{"formula": "vitreous SiO₂", "case": "one HCl molecule, bottleneck geometry for a single cell: centre to nearest atom of the empty glass 2.22 Å, ring composition 7 Si and 7 O, shortest guest–glass separation H···O 2.04 Å", "xc": "rev-vdW-DF2 on r2SCAN+rVV10 geometries", "remark": "not checked against measurements; a learned potential made the glass", "permeation barrier (highest point on the lowest-barrier path through the glass, relative to the free gas) [eV]": 1.40, "percolation barrier for diffusion through the glass, measured from the deepest site [eV]": 1.77}
{"formula": "Si₃N₄ (amorphous, 4.3 NH₂/nm² and 4.3 NH/nm²) with the adsorbate from Mo(cht)(CO)₃ → Mo(cht)(CO)₂* + CO", "case": "reaction Mo(cht)(CO)2* + H2 → Mo(cht)(CO)(H2)* + CO, 1.16 nm² slab cell, gas phase at 10 Pa", "xc": "transition-state theory on rev-vdW-DF2//r2SCAN+rVV10", "remark": "not checked against measurements; its edge-sharing tetrahedra may be unusually reactive; one patch of a glass that a learned potential made; the slab has a lower form; with estimated vibrations", "log10 k_fwd (k_fwd in s⁻¹, adsorbed reactant) at 250 °C": -7.8}
{"formula": "the gas-phase dissociative electron attachment e⁻ + SiMe2(SH) → SiMe(SH)⁻ + CH3", "xc": "PBE0-D3(BJ)//ωB97X-D3(BJ)", "remark": "not checked against measurements", "thermochemical threshold Eth(0 K) [eV]": 1.69}
{"formula": "indium phosphide", "case": "F replacing P, uncharged defect, fluorine relaxed away from the ideal site, effectively an interstitial with an adjacent vacancy", "xc": "r2SCAN", "fluorine–indium separation (2 closest In atoms neighbouring F or its initial position) [Å]": 2.22, "d(F–In) for the 3rd closest In neighboring F or its starting site [Å]": 3.04, "d(F–In) for the 4th closest In atom among the neighbours of F and of its initial site [Å]": 3.12}
{"formula": "monoclinic (P21/c) Hf0.5Zr0.5O2 with Ge on 3.12% of the cation sites and Ti on 3.12% of the cation sites", "case": "stress-free, one quasi-random Hf15Zr15GeTiO64 cell", "xc": "PBEsol", "remark": "not checked against measurements", "shortest axis of the pseudocubic unit cell [Å]": 5.097, "intermediate pseudo-cubic cell parameter [Å]": 5.161, "longest edge of the pseudocubic cell [Å]": 5.290}
{"formula": "clean Ge(001)-2×1, with its top layer of Si", "case": "reaction AsH3(g) → AsH2* + H* (dissociative adsorption) at the two atoms of one dimer (bare Si and bare Si), 2.56 nm² cell", "xc": "transition-state theory on rev-vdW-DF2//r2SCAN+rVV10", "remark": "r2SCAN+rVV10 missed its lab check on barriers", "log₁₀ of the rate of crossing the barrier from the gas, per free site, in s⁻¹, at p = 1 Torr and T = 300 °C": 4.3, "log₁₀ of the rate of crossing the barrier from the gas, per free site, in s⁻¹, at p = 1 Torr and T = 400 °C": 4.0, "log₁₀ of the rate of crossing the barrier from the gas, per free site, in s⁻¹, at p = 1 Torr and T = 500 °C": 3.8, "log10[k(300 °C)/s⁻¹], starting from the adsorbed state": 8.8, "log10[k(400 °C)/s⁻¹], starting from the adsorbed state": 9.4, "log10[k(500 °C)/s⁻¹], starting from the adsorbed state": 9.8}
{"formula": "clean Mo(110)", "case": "C atom (in C3H9Si; bonded to 3 H and Si, and to Mo of the surface; one of 2 alike) of the adsorbed product of the step SiMe3(NMe2) → SiMe3* + NMe2*, adsorbed at an areal density of 0.89/nm²", "xc": "r2SCAN on r2SCAN+rVV10 geometries", "remark": "the product may have lower forms", "Bader atomic charge q(C) in the electronic ground state [e]": -0.75, "C Bader charge (core-hole state, incl. hole charge) [e]": -1.39, "number of electrons gained by the adsorbate on core-hole formation from Bader analysis, which overestimates the charge transfer": 0.60, "spread of initial-state C 1s binding-energy shifts over like sites (maximum minus minimum) [eV]": 0.06}
{"formula": "gas-phase ion-pair formation e⁻ + InMe(dmae) → InMe⁻ + dmae⁺ (rearranged) + e⁻", "case": "dmae: 2-dimethylaminoethoxo", "xc": "PBE0-D3(BJ)//ωB97X-D3(BJ)", "remark": "not checked against measurements", "thermochemical threshold Eth(0 K) [eV]": 7.05}
{"formula": "otherwise adsorbate-free Si(001)-2×1 at −3.0% in-plane strain", "case": "reaction H* + H* → H2(g) (recombinative desorption) at the two atoms of one dimer (Si-H and Si-H), in-plane supercell area 2.22 nm²", "xc": "r2SCAN+rVV10", "transition-state interatomic distance of the H–H bond made in the reaction [Å]": 1.01, "TS bond length of the shorter of the two Si–H bonds that are cleaved [Å]": 1.65, "TS bond length of the longer of the two Si–H bonds that are cleaved [Å]": 2.03, "lower limit of the transition-state imaginary frequency [1/cm]": 955}
{"formula": "bond-breaking step RuO₂* → RuO* + O* on nitrogen-precovered ruthenium (0001), 5.9 N nm⁻²", "case": "slab cell with a surface area of 1.02 nm²", "xc": "harmonic transition-state theory on rev-vdW-DF2", "remark": "this method missed its lab check on clean surfaces' barriers; any barrier to entering the layer is left out", "log10(sr) at 300 °C, with sr the reactive sticking coefficient without blocking by the layer": 0.0}
{"formula": "gas-phase dissociation Se(OH)(OMe) → Se(OMe) + OH", "xc": "PBE0-D3(BJ)//ωB97X-D3(BJ)", "remark": "not checked against measurements", "bond dissociation energy D_0 [eV]": 2.79}
{"formula": "amorphous indium gallium zinc oxide with an atomic ratio of In:Ga:Zn = 2:1:2", "case": "Zn atom (neighbours O at 1.93, 1.94 and 2.12 Å; nearest metal In at 2.98 Å; 1.89 Å from the defect) at an O vacancy (charge +1; the missing O was bonded to 2 In, 1 Ga and 1 Zn; nearest metals Ga at 1.8 Å, Zn at 1.9 Å, In at 2.7 Å, In at 2.8 Å and Zn at 3.3 Å)", "xc": "LAK on r2SCAN geometries", "remark": "not checked against measurements; a learned potential made the glass; the isotropic part lacks core polarization; this form is never the stable one in HSE06", "isotropic HFCC of ⁶⁷Zn [MHz]": 215, "principal ⁶⁷Zn HFCC (smallest in magnitude) [MHz]": 206, "⁶⁷Zn hyperfine coupling Ayy (intermediate-magnitude principal value) [MHz]": 207, "⁶⁷Zn hyperfine tensor eigenvalue of greatest magnitude [MHz]": 232}
{"formula": "amorphous In-Ga-Zn oxide (In:Ga:Zn = 4:1:1)", "case": "O atom (bonded to 3 In at 2.02 to 2.20 Å), defect-free, quenched sample 1", "xc": "HSE06 on r2SCAN geometries", "remark": "such values missed their lab check; a learned potential made the glass", "C_Q(¹⁷O) [MHz]": 5.77}
{"formula": "beta-gallium oxide", "sg": "C2/m", "case": "N replacing O, at the O site with 3 Ga neighbors (average distance 1.87 Å), spin moment 1 μB in the +2 charge state and 0 μB in the +1 charge state, with the +2 charge state in a metastable structure", "xc": "HSE06", "remark": "one charge would lose its carrier to a band", "ΔQ (+2/+1) [amu^½ Å]": 2.77, "maximum atomic displacement between charge states +2 and +1 [Å]": 0.20}
{"formula": "B20 CoSi", "sg": "P213", "case": "Zn on Co's site", "xc": "r2SCAN", "remark": "not checked against measurements", "P_min, lowest principal value of the elastic dipole tensor Pij (P > 0 for expansion) [eV]": 7.4, "middle principal value of the elastic dipole tensor Pij (positive = expands the crystal) [eV]": 7.4, "elastic dipole tensor, max. principal value (> 0 for expansion) [eV]": 10.7}
{"formula": "zincblende boron phosphide", "case": "Mo replacing B, N_defect = 1e20 cm^-3, charge state -1, free-carrier scattering omitted", "xc": "r2SCAN + T-matrix and Boltzmann transport", "remark": "this method missed its lab check on dopants that give free carriers", "defect contribution to the mean phonon scattering rate at 1.5 THz [ns⁻¹]": 0.42, "defect contribution to the mean phonon scattering rate at 2 THz [ns⁻¹]": 1.6, "defect contribution to the mean phonon scattering rate at 3 THz [ns⁻¹]": 22, "defect contribution to the mean phonon scattering rate at 4 THz [ns⁻¹]": 600, "defect contribution to the mean phonon scattering rate at 6 THz [ns⁻¹]": 86, "defect contribution to the mean phonon scattering rate at 8 THz [ns⁻¹]": 150}
{"formula": "H interstitial in low-density amorphous InGaZnO₄ (4.75 g/cm³)", "case": "OH species in charge state +1, O–Ga bond length 1.81 Å, O–Zn bond length 1.98 Å, nonbonded H···O 2.38 Å to the next O", "xc": "r2SCAN", "remark": "a learned potential made the glass; this method's wavenumbers just missed their lab check", "harmonic O–H stretch wavenumber [1/cm]": 3731, "bond length d(O-H) [Å]": 0.966, "Bader charge of H [e]": 0.62}
{"formula": "aluminum", "sg": "Fm3̄m", "case": "F–F complex, with each F sitting off-centre in its own Al vacancy,, 108-site supercell, 2.28 Å apart, on lattice sites 4.88 Å apart, sharing 2 host neighbours, each F beside 3 Al", "xc": "r2SCAN", "relaxation volume change ΔV_rel on pairing [Å3]": 0.0, "max. displacement of a matrix atom [Å]": 0.20, "Bader charge on F [e]": -1.02, "minimum F-Al distance [Å]": 1.94, "off-centre shift of fluorine relative to its lattice site [Å]": 1.53}
{"formula": "tungstenite (tungsten disulfide)", "sg": "P6₃/mmc", "case": "interstitial Ru", "xc": "G0W0 from r2SCAN + r2SCAN+rVV10 relaxation energies", "remark": "a lower state may be missing; less sure for a partly filled d or f shell; a charge may not be stable; not converged with the cell's size; not checked against measurements", "(-/2-) double acceptor level above the valence band [eV]": 1.41}
{"formula": "clean Co(0001)", "case": "reaction Ru(tmm)(CO)3 → C7H5O3Ru* + H* (by C-H scission; Ru(tmm)(CO)3 = tricarbonyl(trimethylenemethane)ruthenium) at a full inhibitor layer of (dimethylamino)trimethylsilane (bound by SiMe3(NMe2) → SiC5H14N* + ½ H2; 2.0 per nm²), less one molecule per cell,, 1.47 nm² slab cell, gas phase at 10 Pa", "xc": "transition-state theory on rev-vdW-DF2//r2SCAN+rVV10", "remark": "not checked against measurements; an unconfirmed saddle; with estimated vibrations", "Arrhenius activation energy at 250 °C, relative to the adsorbed state [eV]": 0.56, "log10 k_fwd (k_fwd in s⁻¹, adsorbed reactant) at 250 °C": 7.5, "decadic logarithm of the reaction probability per incident molecule at 250 °C": 0.0}
{"formula": "gas-phase dissociative electron attachment e⁻ + TiF4(SMe2) → TiF3(SMe2) + F⁻", "xc": "B2GP-PLYP-D3(BJ)//ωB97X-D3(BJ)", "remark": "not checked against measurements", "thermochemical threshold Eth(0 K) [eV]": 2.07}
{"formula": "elementary step CH₂CH* + * → CH₂C* + H* on TaSi₂(101̄2) with Si termination", "xc": "optB88-vdW//rev-vdW-DF2", "remark": "the same calculation in rev-vdW-DF2 missed its lab check", "Ea from the adsorbed reactant [eV]": 0.80}
{"formula": "Ir5Sn7", "sg": "I4mm", "case": "r2SCAN structure", "xc": "r2SCAN + Boltzmann transport with a constant relaxation time", "remark": "this method missed its lab check on Hall coefficients for a constant mean free path", "ordinary Hall effect (OHE) coefficient in a weak a-axis magnetic field at 295 K (negative for electrons) [×10⁻¹⁰ m³/C]": 9.84, "ordinary Hall resistivity per unit field ρH/B at 295 K for weak B along c (negative for electron-like conduction) [×10⁻¹⁰ m³/C]": 10.7, "direction-averaged ordinary low-field Hall coefficient RH at 295 K (negative for electrons) [×10⁻¹⁰ m³/C]": 10.1}
{"formula": "gaseous IrH(CO)4", "case": "name: tetracarbonylhydridoiridium", "xc": "ωB97X-D3(BJ)", "q_Hirshfeld(Ir) [e]": 0.01, "q_Hirshfeld(H) [e]": -0.03, "lowest carbonyl ligand Hirshfeld charge q(CO) [e]": -0.01, "highest sum of the C and O Hirshfeld charges within one carbonyl ligand [e]": 0.05}